Relaxed structures from a DFT study of these cases:
- an In vacancy with added H near the interface of amorphous HfO2 on amorphous In2O3
- an In vacancy near the interface of amorphous HfO2 on amorphous In2O3

They can include metastable forms and reference structures, such as a clean host or a free molecule. Learned potentials proposed many of the starting structures, and made any amorphous part.

A periodic cell (Hf40In51O158, charge +1), relaxed in HSE06:
249
Lattice="11 0 0 0 11 0 0 0 26.2338" pbc="T T T"
O 10.902 9.505 0.04
Hf 7.739 8.145 0.235
O 9.54 7.152 0.27
O 5.84 9.472 0.277
O 0.038 4.565 0.441
Hf 5.588 5.531 0.362
O 3.898 6.49 0.538
In 9.873 0.253 0.621
O 1.094 0.848 0.587
In 1.827 5.706 0.588
O 7.779 0.868 0.747
O 2.754 3.691 1.007
O 2.797 9.694 1.121
In 5.773 0.361 1.394
In 0.813 2.912 1.444
In 4.314 8.323 1.426
O 3.823 1.291 1.609
O 6.535 7.16 1.654
O 8.686 9.31 1.701
O 9.96 1.966 1.91
In 10.742 8.319 1.922
In 7.995 2.838 2.05
O 5.589 4.628 2.129
O 1.506 7.216 2.105
In 2.16 0.151 2.465
O 6.155 2.035 2.638
In 4.234 3.074 2.714
O 1.054 4.736 2.95
O 8.323 4.686 3.033
O 0.252 10.15 3.096
O 5.689 10.194 3.21
O 1.412 1.941 3.311
In 7.494 9.156 3.345
O 4.22 7.556 3.388
In 6.603 5.879 3.455
In 10.2 5.298 3.652
In 2.377 6.426 3.812
O 10.062 7.402 3.755
In 10.342 1.405 3.925
O 8.306 1.96 4.101
O 3.529 4.484 4.208
In 6.394 0.923 4.541
O 7.201 7.534 4.488
O 2.718 10.52 4.497
O 4.405 1.975 4.649
In 1.609 3.589 4.698
O 10.47 3.382 4.783
In 4.237 9.002 4.893
O 7.932 10.389 4.944
In 0.843 9.557 5.05
O 2.264 8.004 5.341
O 6.457 4.955 5.421
In 8.364 3.519 5.542
O 1.306 5.552 5.624
In 8.985 7.47 5.632
O 10.766 0.431 5.693
O 9.277 5.442 5.723
In 4.844 3.667 5.824
In 3.258 0.842 6.093
O 5.143 10.619 6.135
O 6.737 2.334 6.207
O 1.883 2.519 6.458
O 10.4 8.833 6.469
In 9.061 10.515 6.631
O 4.67 7.829 6.653
In 2.645 6.66 7.037
In 10.79 4.901 7.083
In 6.056 6.243 7.153
O 7.623 7.773 7.186
O 4.212 5.124 7.262
O 9.689 3.039 7.449
In 0.403 1.523 7.546
O 4.265 2.257 7.475
O 1.974 10.852 7.541
In 6.061 1.265 7.823
In 5.838 9.232 7.813
O 7.495 10.687 8.047
O 1.604 4.962 8.19
O 10.217 0.002 8.367
O 10.109 6.38 8.423
In 3.005 3.536 8.53
O 7.282 5.055 8.618
O 1.711 7.6 8.639
In 0.39 9.164 8.561
O 4.851 10.798 8.967
In 8.264 7.065 9.101
O 6.028 7.623 9.142
O 1.597 2.065 9.388
In 8.754 3.367 9.374
In 2.792 0.255 9.481
O 6.69 2.251 9.558
In 0.719 5.952 9.806
O 9.602 8.795 9.765
O 10.529 4.188 9.976
In 8.755 10.731 9.96
O 4.052 4.027 10.229
In 6.045 4.331 10.169
O 1.426 9.951 10.312
O 9.363 1.643 10.628
In 5.784 0.618 10.776
O 6.981 9.902 10.91
O 3.801 0.87 11.22
In 0.494 2.797 11.156
O 7.922 7.113 11.203
In 5.779 7.897 11.194
O 7.824 4.066 11.296
O 3.663 7.401 11.265
O 1.662 4.798 11.544
O 0.47 7.173 11.53
In 2.066 8.567 11.643
O 5.744 5.786 11.69
In 9.621 8.098 11.809
In 3.659 5.391 11.937
In 8.357 2.403 12.424
O 9.096 10.109 12.412
O 6.713 1.109 12.525
In 3.417 2.09 12.795
O 10.273 3.554 12.782
In 7.609 5.593 12.789
O 1.371 1.792 12.886
In 0.208 5.465 13.034
O 4.434 3.761 13.127
O 5.59 8.784 13.134
O 9.412 6.586 13.398
In 7.106 10.2 13.361
O 10.139 10.343 13.351
O 2.721 9.116 13.514
O 10.786 9.101 13.492
O 9.229 1.636 14.116
O 3.807 6.123 14.135
O 7.171 3.573 14.167
O 1.21 4.246 14.418
O 3.891 0.976 14.469
Hf 0.075 2.519 14.539
O 6.571 6.071 14.53
In 2.174 10.763 14.543
Hf 4.231 8.117 14.607
Hf 5.332 4.356 14.844
O 0.708 6.814 14.794
O 8.223 8.872 14.878
O 6.935 0.344 15.193
Hf 10.014 7.826 15.164
O 0.54 0.56 15.314
Hf 2.27 5.58 15.529
Hf 7.966 2.256 15.588
O 9.653 3.61 15.711
O 3.495 3.931 15.907
O 5.636 8.312 15.938
O 3.474 9.876 16.025
Hf 4.928 0.684 16.207
O 5.834 2.625 16.223
O 9.048 6.413 16.248
O 3.026 7.359 16.209
Hf 6.944 6.942 16.384
Hf 8.123 10.131 16.537
O 9.185 0.857 16.648
O 0.904 2.577 16.608
O 5.611 5.381 16.711
O 10.071 9.149 16.77
Hf 9.31 4.703 17.325
Hf 0.136 0.909 17.396
O 1.742 5.142 17.42
O 7.958 3.224 17.517
Hf 2.399 8.732 17.49
O 6.25 10.765 17.478
O 3.619 1.181 17.61
Hf 2.555 3.215 17.642
O 7.638 8.444 17.655
Hf 6.2 4.033 18.02
O 1.355 10.389 17.969
O 0.781 7.599 18.11
O 7.56 5.665 18.246
O 4.389 3.431 18.578
O 10.598 4.532 18.798
O 8.577 10.336 18.796
Hf 10.103 8.67 18.884
O 1.527 1.743 18.966
O 10.095 1.647 19.065
Hf 6.609 9.71 19.119
O 3.312 9.136 19.18
Hf 1.232 5.894 19.342
Hf 2.964 0.273 19.439
O 5.851 7.912 19.452
O 2.139 3.974 19.649
O 3.162 6.37 19.581
O 9.047 7.304 19.848
O 5.018 10.82 19.921
Hf 0.246 3.01 20.148
O 6.12 4.497 20.093
Hf 7.162 6.439 20.201
O 10.543 9.986 20.32
Hf 8.99 0.627 20.434
Hf 4.107 3.706 20.545
O 7.253 1.832 20.624
O 0.457 7.534 20.588
Hf 4.068 7.707 20.571
O 3.661 1.746 20.822
O 7.248 10.275 21.044
O 0.3 4.984 21.186
O 1.976 10.773 21.228
O 8.451 5.179 21.261
O 9.62 2.521 21.366
O 5.498 6.662 21.52
Hf 5.69 0.807 21.567
Hf 7.475 3.529 21.843
Hf 9.908 6.584 21.843
Hf 0.871 9.149 21.786
O 1.123 2.527 22.004
O 3.222 4.756 21.995
O 7.834 7.605 22.01
O 5.402 2.88 22.146
O 2.78 8.113 22.054
O 9.344 0.162 22.389
O 10.029 8.557 22.664
O 4.292 10.973 22.746
Hf 2.517 1.118 22.837
Hf 8.074 9.588 22.894
Hf 1.336 4.496 23.012
O 6.481 4.816 23.199
O 0.696 6.526 23.168
Hf 10.266 1.822 23.291
Hf 6.498 6.833 23.39
O 6.814 0.336 23.517
O 8.231 2.789 23.515
Hf 4.461 4.434 23.637
O 6.175 8.866 23.615
O 0.854 0.623 23.808
O 3.049 2.851 23.838
O 9.282 6.281 23.908
O 1.166 9.062 23.864
O 10.787 3.691 24.012
O 4.574 6.473 23.97
Hf 2.631 7.339 24.031
O 2.518 5.256 24.502
Hf 5.052 10.325 24.545
Hf 10.49 7.89 24.706
O 8.591 9.015 24.812
O 3.176 0.472 24.887
O 3.533 8.955 24.917
O 9.406 1.14 25.025
Hf 7.487 1.79 25.116
In 9.464 4.766 25.36
O 6.9 6.579 25.421
O 5.023 3.924 25.526
O 5.538 1.142 25.597
O 1.283 7.348 25.614
Hf 1.808 10.142 25.574
In 3.609 2.272 25.896
O 7.925 3.586 26.203

A periodic cell (Hf40In51O158, net moment 1 μB), relaxed in HSE06:
249
Lattice="11 0 0 0 11 0 0 0 26.2338" pbc="T T T"
O 10.873 9.502 0.03
Hf 7.716 8.126 0.217
O 9.523 7.141 0.26
O 5.803 9.446 0.301
O 0.017 4.566 0.441
Hf 5.622 5.482 0.355
In 1.831 5.688 0.524
O 3.922 6.436 0.531
In 9.84 0.243 0.613
O 1.062 0.844 0.584
O 7.747 0.869 0.748
O 2.735 3.673 1.001
O 2.756 9.687 1.103
In 5.748 0.336 1.408
In 0.791 2.906 1.435
In 4.245 8.293 1.373
O 3.804 1.276 1.617
O 6.582 7.094 1.641
O 8.67 9.308 1.68
O 9.936 1.958 1.908
In 10.743 8.295 1.888
In 7.969 2.823 2.049
O 5.603 4.587 2.132
O 1.519 7.191 2.07
In 2.135 0.142 2.449
O 6.143 2.004 2.654
In 4.228 3.055 2.712
O 1.05 4.721 2.948
O 8.324 4.654 3.058
O 0.25 10.12 3.08
O 5.689 10.182 3.241
O 1.396 1.931 3.302
In 7.496 9.141 3.33
In 6.608 5.862 3.445
O 4.223 7.548 3.35
In 10.202 5.285 3.651
O 10.063 7.388 3.729
In 2.385 6.406 3.781
In 10.333 1.403 3.922
O 8.299 1.945 4.111
O 3.532 4.471 4.198
O 7.203 7.522 4.478
O 2.724 10.51 4.484
In 6.4 0.902 4.558
O 4.406 1.963 4.656
In 1.608 3.58 4.689
O 10.467 3.373 4.784
In 4.258 8.993 4.864
O 7.951 10.365 4.933
In 0.854 9.539 5.024
O 2.284 7.987 5.31
O 6.464 4.939 5.413
In 8.361 3.52 5.534
O 1.305 5.546 5.609
In 8.995 7.47 5.611
O 10.79 0.426 5.678
O 9.285 5.442 5.724
In 4.852 3.648 5.822
In 3.267 0.826 6.089
O 5.15 10.604 6.14
O 6.739 2.324 6.221
O 1.904 2.515 6.44
O 10.419 8.825 6.446
O 4.688 7.818 6.639
In 9.087 10.51 6.612
In 2.657 6.653 7.01
In 10.8 4.9 7.086
In 6.069 6.23 7.145
O 4.222 5.114 7.239
O 7.633 7.766 7.166
O 9.699 3.034 7.439
In 0.428 1.533 7.537
O 4.27 2.235 7.492
O 2 10.853 7.546
In 5.855 9.222 7.806
In 6.076 1.263 7.853
O 7.521 10.683 8.027
O 1.626 4.975 8.174
O 10.248 0.009 8.341
O 10.141 6.398 8.409
In 3.029 3.554 8.529
O 7.287 5.046 8.598
O 1.746 7.612 8.614
In 0.449 9.194 8.551
O 4.9 10.779 8.999
In 8.288 7.058 9.071
O 6.073 7.636 9.154
O 1.623 2.085 9.366
In 8.773 3.356 9.366
In 2.843 0.298 9.48
O 6.718 2.228 9.585
O 9.644 8.81 9.735
In 0.756 5.982 9.795
O 10.556 4.203 9.924
In 8.789 10.738 9.918
O 4.084 4.076 10.204
In 6.082 4.329 10.19
O 1.496 9.966 10.289
O 9.407 1.631 10.618
In 5.831 0.574 10.834
O 7.112 9.9 10.942
In 0.497 2.84 11.139
O 3.85 0.919 11.216
O 7.973 7.044 11.162
O 3.74 7.363 11.198
In 5.853 7.85 11.228
O 7.875 4.048 11.263
O 1.676 4.847 11.518
O 0.534 7.246 11.509
In 2.185 8.574 11.586
O 5.802 5.747 11.745
In 9.648 8.076 11.755
In 3.694 5.382 11.946
In 8.395 2.392 12.415
O 6.806 1.045 12.554
O 9.306 9.902 12.686
O 1.314 1.87 12.827
In 3.362 2.053 12.843
O 10.253 3.624 12.767
In 7.718 5.559 12.807
In 0.239 5.508 13.021
O 4.4 3.734 13.133
O 5.693 8.769 13.146
O 9.488 6.665 13.396
O 2.852 9.127 13.435
In 7.254 10.155 13.423
O 10.418 9.42 13.518
O 9.247 1.632 14.114
O 7.18 3.598 14.08
O 3.897 6.139 14.14
O 1.231 4.298 14.416
O 3.748 0.95 14.505
Hf 0.07 2.566 14.532
O 6.692 6.09 14.53
In 2.066 10.582 14.622
O 0.805 6.826 14.722
Hf 4.318 8.161 14.661
Hf 5.364 4.403 14.806
O 8.205 8.852 15.038
O 6.894 0.373 15.21
Hf 10.155 8.068 15.177
O 0.54 0.664 15.29
Hf 2.35 5.583 15.541
Hf 7.95 2.303 15.565
O 9.619 3.688 15.64
O 1.017 8.86 15.592
O 3.505 3.938 15.906
O 5.752 8.356 15.96
O 3.597 9.856 16.007
Hf 4.865 0.67 16.177
O 5.841 2.682 16.172
O 9.21 6.553 16.303
O 3.18 7.311 16.275
Hf 7.077 6.998 16.354
O 0.818 2.632 16.634
Hf 8.038 10.213 16.609
O 9.109 0.938 16.652
O 5.656 5.438 16.65
O 9.987 9.416 16.882
Hf 9.34 4.766 17.281
Hf 0.085 0.9 17.364
O 1.723 5.172 17.409
Hf 2.241 8.677 17.364
O 7.958 3.294 17.469
O 6.152 10.747 17.502
O 3.605 1.231 17.6
Hf 2.514 3.216 17.638
O 7.736 8.455 17.78
O 1.424 10.477 17.901
Hf 6.183 4.079 17.96
O 0.641 7.601 18.144
O 7.571 5.703 18.207
O 4.358 3.504 18.545
O 10.568 4.531 18.8
Hf 9.898 8.671 18.816
O 8.429 10.446 18.829
O 1.479 1.751 18.949
O 10.06 1.626 19.076
O 3.165 9.099 19.144
Hf 6.517 9.72 19.153
Hf 2.883 0.231 19.37
Hf 1.172 5.902 19.355
O 5.796 7.898 19.413
O 2.089 3.964 19.643
O 3.115 6.315 19.612
O 9.027 7.242 19.895
O 4.915 10.771 19.939
Hf 0.204 3 20.133
O 6.105 4.51 20.061
Hf 7.119 6.436 20.177
O 10.453 9.937 20.263
Hf 8.927 0.65 20.44
Hf 4.061 3.73 20.512
Hf 3.995 7.728 20.509
O 7.188 1.835 20.627
O 0.465 7.471 20.656
O 3.64 1.758 20.786
O 7.153 10.283 21.08
O 0.247 4.957 21.203
O 1.907 10.793 21.204
O 8.389 5.181 21.284
O 9.564 2.53 21.369
Hf 5.601 0.825 21.54
O 5.446 6.681 21.492
Hf 0.813 9.143 21.735
Hf 7.421 3.534 21.843
Hf 9.871 6.568 21.837
O 1.068 2.513 22.004
O 3.165 4.739 22
O 7.78 7.625 22.01
O 2.753 8.133 22.037
O 5.348 2.901 22.14
O 9.312 0.152 22.385
O 9.992 8.547 22.652
Hf 2.46 1.112 22.818
O 4.248 10.982 22.752
Hf 8.031 9.585 22.894
Hf 1.294 4.482 23.015
O 6.431 4.82 23.202
O 0.665 6.505 23.194
Hf 10.221 1.82 23.286
Hf 6.424 6.843 23.351
O 8.184 2.795 23.522
O 6.775 0.345 23.551
Hf 4.415 4.424 23.625
O 6.142 8.871 23.644
O 0.813 0.627 23.82
O 3 2.84 23.835
O 1.129 9.065 23.829
O 9.259 6.274 23.911
O 4.51 6.472 23.931
O 10.749 3.677 24.026
Hf 2.593 7.343 23.989
O 2.477 5.248 24.518
Hf 5.016 10.332 24.544
Hf 10.466 7.881 24.683
O 8.575 9.015 24.808
O 3.139 0.464 24.886
O 3.5 8.946 24.91
O 9.364 1.146 25.028
Hf 7.441 1.782 25.109
In 9.433 4.765 25.362
O 6.858 6.585 25.388
O 4.998 3.901 25.51
Hf 1.768 10.128 25.546
O 5.497 1.129 25.622
O 1.272 7.377 25.607
In 3.576 2.258 25.89
O 7.87 3.612 26.216

A periodic cell (Hf40In51O158, net moment 1 μB), relaxed in HSE06:
249
Lattice="11 0 0 0 11 0 0 0 26.2338" pbc="T T T"
O 7.817 3.681 0.018
O 10.867 9.5 0.024
Hf 7.71 8.116 0.22
O 9.53 7.131 0.251
O 5.795 9.411 0.336
O 0.026 4.56 0.434
Hf 5.718 5.415 0.367
In 1.861 5.662 0.473
O 3.993 6.364 0.506
In 9.823 0.233 0.618
O 1.054 0.837 0.585
O 7.733 0.878 0.756
O 2.739 3.658 0.993
O 2.742 9.687 1.09
In 4.176 8.244 1.309
In 5.744 0.298 1.436
In 0.791 2.899 1.427
O 3.806 1.257 1.631
O 6.69 7 1.639
O 8.67 9.314 1.669
O 9.936 1.951 1.909
In 10.766 8.264 1.867
O 1.57 7.172 2.02
In 7.965 2.801 2.066
O 5.632 4.535 2.152
In 2.141 0.129 2.454
O 6.152 1.961 2.68
In 4.243 3.021 2.727
O 1.059 4.702 2.934
O 8.34 4.603 3.109
O 0.278 10.078 3.058
O 1.403 1.919 3.291
O 4.26 7.514 3.294
In 7.522 9.104 3.33
O 5.704 10.149 3.284
In 6.627 5.833 3.458
In 10.223 5.276 3.66
In 2.42 6.367 3.731
O 10.066 7.378 3.708
In 10.354 1.398 3.918
O 8.319 1.901 4.121
O 3.547 4.448 4.192
O 7.211 7.5 4.496
O 2.755 10.477 4.483
In 6.419 0.871 4.575
O 4.413 1.931 4.666
In 1.626 3.561 4.678
O 10.489 3.357 4.798
In 4.294 8.96 4.819
O 7.968 10.328 4.93
In 0.881 9.485 4.993
O 2.318 7.941 5.247
O 6.467 4.912 5.412
In 8.361 3.501 5.51
O 10.848 0.396 5.646
O 1.291 5.525 5.568
In 9 7.451 5.635
O 9.277 5.427 5.701
In 4.862 3.612 5.832
In 3.293 0.782 6.104
O 6.745 2.309 6.218
O 5.189 10.599 6.183
O 1.945 2.481 6.414
O 10.438 8.796 6.415
O 4.716 7.805 6.595
In 9.14 10.498 6.57
In 2.667 6.596 6.943
In 10.788 4.859 7.051
In 6.074 6.214 7.12
O 4.232 5.096 7.221
O 7.617 7.758 7.196
O 9.678 2.995 7.411
In 0.475 1.527 7.508
O 4.292 2.207 7.502
O 2.065 10.81 7.574
In 6.094 1.232 7.847
In 5.871 9.204 7.791
O 7.581 10.694 8.004
O 1.623 4.894 8.113
O 10.343 10.983 8.273
O 10.11 6.359 8.358
In 3.029 3.496 8.537
O 1.75 7.535 8.517
O 7.274 5.061 8.593
In 0.5 9.133 8.556
In 8.295 7.069 9.1
O 4.965 10.755 9.084
O 6.009 7.668 9.191
In 8.754 3.384 9.333
O 1.623 2.022 9.351
In 2.832 0.206 9.545
O 6.711 2.236 9.576
In 0.764 5.922 9.718
O 9.659 8.823 9.685
In 8.914 10.803 9.785
O 10.559 4.154 9.864
O 4.084 4.09 10.175
In 6.07 4.348 10.176
O 1.507 9.849 10.323
O 9.392 1.649 10.596
O 7.188 9.896 10.808
In 5.779 0.687 10.851
In 0.479 2.783 11.091
O 3.797 0.988 11.233
O 7.857 4.06 11.245
O 7.933 7.092 11.16
In 5.666 7.779 11.237
O 0.419 7.066 11.385
O 3.541 7.352 11.352
O 1.67 4.699 11.469
O 5.75 5.729 11.754
In 9.625 8.166 11.769
O 8.252 9.93 11.832
In 3.631 5.335 11.941
In 1.879 8.53 11.876
In 8.331 2.389 12.398
O 6.722 1.035 12.576
O 10.215 3.591 12.718
O 1.227 1.749 12.79
In 7.711 5.603 12.783
In 3.256 2.074 12.902
In 0.225 5.44 12.937
O 4.385 3.707 13.136
O 5.692 8.78 13.092
O 10.938 9.031 13.149
O 9.474 6.641 13.357
O 2.955 9.121 13.526
In 7.13 10.192 13.631
O 7.178 3.634 14.046
O 9.197 1.606 14.086
O 3.946 6.1 14.169
O 1.329 4.147 14.309
Hf 0.031 2.586 14.447
O 6.711 6.122 14.538
O 3.685 0.971 14.567
O 0.855 6.654 14.562
Hf 4.364 8.129 14.694
In 2.105 10.532 14.713
Hf 5.352 4.443 14.792
Hf 10.421 8.082 14.867
O 8.563 9.203 14.941
O 6.855 0.47 15.274
O 0.538 0.716 15.355
Hf 2.324 5.548 15.481
Hf 7.935 2.372 15.559
O 9.685 3.725 15.61
O 0.992 9.021 15.707
O 5.962 8.468 15.811
O 3.523 3.935 15.915
O 3.686 9.846 16.07
Hf 4.864 0.68 16.216
O 5.855 2.748 16.195
O 9.231 6.627 16.22
O 3.178 7.289 16.256
Hf 7.146 7.005 16.371
O 0.907 2.404 16.475
O 9.064 1.075 16.677
O 5.66 5.508 16.65
Hf 8.109 10.29 16.663
Hf 9.384 4.854 17.217
O 10.083 9.849 17.221
O 1.625 5.09 17.335
Hf 2.198 8.684 17.313
O 7.982 3.414 17.41
Hf 10.985 0.779 17.504
O 6.144 10.742 17.51
O 3.628 1.271 17.646
Hf 2.549 3.195 17.63
O 7.861 8.505 17.747
Hf 6.189 4.137 17.939
O 1.511 10.512 17.965
O 0.614 7.578 18.107
O 7.593 5.765 18.195
O 4.349 3.564 18.528
O 10.549 4.525 18.778
O 1.43 1.781 18.932
Hf 9.951 8.682 18.875
O 8.318 10.547 18.914
O 10.02 1.639 19.126
O 3.167 9.106 19.142
Hf 6.489 9.75 19.174
Hf 1.153 5.897 19.322
Hf 2.877 0.233 19.382
O 5.803 7.896 19.352
O 2.084 3.974 19.623
O 3.091 6.319 19.558
O 8.988 7.275 19.93
O 6.106 4.531 20.048
O 4.902 10.798 19.954
Hf 0.185 3.022 20.14
Hf 7.109 6.456 20.177
O 10.442 9.985 20.296
Hf 8.875 0.684 20.498
Hf 4.055 3.756 20.506
Hf 3.974 7.736 20.456
O 0.423 7.518 20.596
O 7.16 1.871 20.663
O 3.63 1.792 20.791
O 7.096 10.304 21.142
O 0.242 4.989 21.174
O 1.897 10.818 21.217
O 8.38 5.204 21.294
O 9.542 2.567 21.401
O 5.438 6.722 21.464
Hf 5.576 0.853 21.558
Hf 0.813 9.16 21.734
Hf 9.851 6.596 21.832
Hf 7.409 3.568 21.867
O 1.055 2.541 22.004
O 3.152 4.76 21.987
O 7.765 7.649 22.04
O 2.74 8.148 21.998
O 5.328 2.939 22.153
O 9.281 0.18 22.434
O 9.987 8.57 22.651
O 4.234 0.002 22.77
Hf 2.441 1.137 22.826
Hf 8.016 9.601 22.921
Hf 1.281 4.507 22.998
O 0.683 6.542 23.145
O 6.411 4.858 23.2
Hf 10.201 1.855 23.313
Hf 6.378 6.878 23.341
O 6.758 0.379 23.597
O 8.16 2.833 23.555
Hf 4.399 4.438 23.622
O 6.132 8.899 23.675
O 0.794 0.661 23.832
O 2.99 2.856 23.835
O 1.131 9.094 23.82
O 9.291 6.289 23.913
O 4.469 6.497 23.879
O 10.739 3.717 24.021
Hf 2.579 7.365 23.958
O 2.463 5.261 24.508
Hf 5 10.351 24.559
Hf 10.464 7.898 24.677
O 8.58 9.029 24.823
O 3.124 0.48 24.889
O 3.491 8.951 24.918
O 9.35 1.202 25.062
Hf 7.412 1.803 25.128
In 9.427 4.797 25.385
O 6.848 6.599 25.364
O 5.018 3.879 25.487
Hf 1.752 10.148 25.546
O 1.269 7.375 25.587
O 5.481 1.118 25.663
In 3.582 2.259 25.895

A periodic cell (Hf40In51O158, charge -1), relaxed in HSE06:
249
Lattice="11 0 0 0 11 0 0 0 26.2338" pbc="T T T"
O 7.836 3.724 0.037
O 10.887 9.509 0.042
O 9.538 7.109 0.241
Hf 7.729 8.136 0.208
Hf 5.696 5.442 0.343
O 5.848 9.461 0.305
O 0.063 4.573 0.431
In 1.878 5.696 0.491
O 3.984 6.411 0.527
In 9.885 0.268 0.63
O 1.099 0.832 0.61
O 7.778 0.891 0.805
O 2.757 3.671 1.019
O 2.812 9.66 1.138
In 5.758 0.345 1.427
In 4.319 8.261 1.374
In 0.812 2.926 1.464
O 3.808 1.27 1.643
O 6.604 7.103 1.646
O 8.701 9.29 1.679
O 9.96 1.984 1.933
In 10.761 8.278 1.889
In 7.977 2.84 2.075
O 5.625 4.579 2.141
O 1.531 7.16 2.064
In 2.157 0.133 2.471
O 6.149 2.005 2.683
In 4.237 3.056 2.72
O 1.05 4.695 2.965
O 8.329 4.661 3.097
O 0.278 10.094 3.074
O 5.698 10.165 3.238
O 1.407 1.92 3.327
In 7.514 9.135 3.319
O 4.256 7.515 3.355
In 6.595 5.87 3.46
In 10.215 5.277 3.684
O 10.08 7.38 3.737
In 2.401 6.387 3.774
In 10.341 1.417 3.943
O 8.306 1.95 4.127
O 3.539 4.471 4.203
O 7.214 7.527 4.48
O 2.737 10.491 4.493
In 6.403 0.892 4.57
O 4.397 1.96 4.663
In 1.622 3.57 4.708
O 10.478 3.371 4.821
In 4.27 8.977 4.857
O 7.969 10.368 4.913
In 0.862 9.519 5.023
O 2.29 7.966 5.294
O 6.46 4.941 5.427
In 8.349 3.521 5.551
O 1.297 5.535 5.608
In 8.999 7.457 5.616
O 10.798 0.406 5.674
O 9.284 5.433 5.743
In 4.859 3.637 5.833
In 3.272 0.812 6.095
O 5.164 10.601 6.127
O 6.729 2.317 6.227
O 10.425 8.809 6.443
O 1.903 2.503 6.457
O 4.688 7.814 6.623
In 9.09 10.492 6.605
In 2.646 6.635 7.004
In 10.795 4.86 7.097
O 4.207 5.102 7.233
In 6.049 6.222 7.176
O 7.641 7.757 7.168
O 9.682 2.998 7.438
In 0.426 1.505 7.542
O 4.272 2.22 7.493
O 2.003 10.836 7.537
In 5.858 9.206 7.805
In 6.07 1.239 7.858
O 7.517 10.666 7.999
O 1.618 4.953 8.17
O 10.243 10.98 8.336
O 10.149 6.369 8.408
In 3.01 3.523 8.523
O 7.284 5.003 8.588
O 1.745 7.588 8.608
In 0.439 9.159 8.556
O 4.885 10.75 8.985
In 8.295 7.022 9.054
O 6.03 7.571 9.102
O 1.611 2.053 9.358
In 8.761 3.309 9.372
In 2.839 0.277 9.483
O 6.71 2.186 9.592
O 9.647 8.777 9.732
In 0.752 5.939 9.807
O 10.552 4.153 9.904
In 8.78 10.701 9.913
O 4.069 4.051 10.184
In 6.069 4.28 10.179
O 1.49 9.946 10.275
O 9.402 1.588 10.616
In 5.819 0.516 10.849
O 7.086 9.842 10.842
In 0.478 2.786 11.14
O 7.944 7.018 11.112
O 3.849 0.922 11.208
O 3.725 7.333 11.178
In 5.842 7.813 11.181
O 7.859 3.992 11.26
O 1.656 4.801 11.508
O 0.534 7.219 11.496
In 2.17 8.544 11.568
O 5.785 5.712 11.704
In 9.633 8.016 11.752
In 3.677 5.347 11.932
In 8.39 2.342 12.43
O 6.848 0.945 12.543
O 9.31 9.835 12.698
O 1.28 1.749 12.794
O 10.243 3.564 12.758
In 7.696 5.52 12.776
In 3.312 2.043 12.85
O 4.411 3.694 13.106
In 0.221 5.441 13.051
O 5.685 8.752 13.072
O 9.451 6.593 13.323
O 2.845 9.135 13.401
O 10.44 9.383 13.524
In 7.263 10.083 13.478
O 9.235 1.583 14.133
O 7.168 3.544 14.073
O 3.846 6.109 14.079
O 1.335 4.142 14.335
O 3.731 0.93 14.498
Hf 0.067 2.554 14.547
O 6.641 6.055 14.472
Hf 4.284 8.123 14.585
In 2.014 10.57 14.593
O 0.701 6.631 14.743
Hf 5.352 4.366 14.792
O 8.252 8.82 15.062
O 6.891 0.332 15.22
Hf 10.278 8.076 15.233
O 0.565 0.72 15.346
Hf 2.306 5.565 15.493
Hf 7.943 2.267 15.571
O 9.607 3.684 15.607
O 1.033 9.013 15.649
O 5.753 8.375 15.799
O 3.506 3.922 15.898
O 3.613 9.866 16.014
Hf 4.852 0.644 16.171
O 5.834 2.666 16.166
O 3.175 7.285 16.216
O 9.188 6.546 16.27
Hf 7.086 7.026 16.28
O 5.671 5.449 16.619
Hf 8.038 10.16 16.643
O 9.103 0.905 16.69
O 0.76 2.683 16.691
O 9.92 9.301 17
Hf 9.342 4.781 17.246
Hf 2.232 8.726 17.228
Hf 0.061 0.924 17.396
O 7.961 3.306 17.447
O 1.746 5.171 17.397
O 6.183 10.83 17.538
O 3.534 1.215 17.566
Hf 2.517 3.204 17.611
O 7.484 8.475 17.734
Hf 6.188 4.1 17.935
O 0.704 7.557 18.092
O 1.292 10.432 18.053
O 7.591 5.72 18.187
O 4.357 3.517 18.518
O 10.558 4.585 18.796
O 8.468 10.371 18.913
O 1.436 1.754 18.967
Hf 10.132 8.722 18.953
O 10.01 1.673 19.095
O 3.125 9.057 19.135
Hf 6.519 9.748 19.163
Hf 2.814 0.224 19.348
Hf 1.192 5.907 19.298
O 5.767 7.953 19.495
O 2.051 3.967 19.616
O 3.181 6.182 19.686
O 4.847 10.817 19.84
O 9.038 7.335 19.869
O 6.093 4.592 20.001
Hf 0.176 3.04 20.128
Hf 7.129 6.485 20.124
O 10.524 10.069 20.384
Hf 8.893 0.687 20.47
Hf 4.022 3.919 20.455
Hf 3.972 7.721 20.493
O 7.168 1.92 20.602
O 0.454 7.592 20.579
O 3.617 1.859 20.706
O 7.072 10.402 21.123
O 0.238 5.036 21.188
Hf 5.46 0.993 21.32
O 8.372 5.246 21.276
O 2.004 10.813 21.263
O 9.545 2.591 21.386
O 5.441 6.646 21.489
Hf 9.857 6.642 21.82
Hf 0.856 9.198 21.786
Hf 7.41 3.594 21.852
O 1.06 2.575 22.013
O 5.3 3.044 22.048
O 3.105 4.779 22.034
O 7.782 7.676 21.991
O 2.773 8.16 22.046
O 9.258 0.223 22.422
O 10.008 8.604 22.661
O 4.408 0.198 22.791
Hf 2.462 1.173 22.835
Hf 8.008 9.639 22.926
Hf 1.254 4.55 23.009
O 6.45 4.835 23.249
O 0.679 6.591 23.166
Hf 10.21 1.877 23.302
Hf 6.425 6.865 23.316
O 8.106 2.754 23.511
Hf 4.41 4.447 23.61
O 6.102 8.875 23.605
O 0.801 0.677 23.784
O 6.965 0.201 23.92
O 3.016 2.864 23.866
O 9.281 6.313 23.888
O 4.508 6.485 23.916
O 1.162 9.112 23.855
O 10.693 3.756 24.01
Hf 2.623 7.371 23.994
O 2.45 5.283 24.531
Hf 5.069 10.37 24.56
Hf 10.484 7.912 24.67
O 8.601 8.999 24.811
O 3.136 0.453 24.88
O 3.546 8.953 24.923
O 9.435 1.29 25.11
Hf 7.461 1.786 25.162
In 9.435 4.853 25.419
O 6.866 6.615 25.374
O 4.988 3.917 25.496
O 1.303 7.425 25.615
Hf 1.819 10.097 25.602
O 5.482 1.188 25.677
In 3.58 2.258 25.899
